Simulation summary

N dangling bond (backed by three Ga) with S in place of the N near the interface of SiO2 on the polar faces of GaN, 1.0 Å into the GaN from interface 2, the N face, (000-1), of GaN against SiO2 / r2SCAN (remark: one site in one model; not checked against measurements) / passivation reaction energy (negative if exothermic) exchanging atoms with orthorhombic S8 and N2 molecules (Fermi level at mid-gap of GaN): -1.41 eV
an N dangling bond (backed by three Ga) with S in place of the N near the interface of Al2O3 on GaN(0001), 1.3 Å into the GaN from interface 2, the N face, (000-1), of GaN against Al2O3 / HSE06 (remark: one site in one model; not checked against measurements) / passivation reaction energy (negative if exothermic) exchanging atoms with orthorhombic S8 and N2 molecules (Fermi level at mid-gap of GaN): -1.77 eV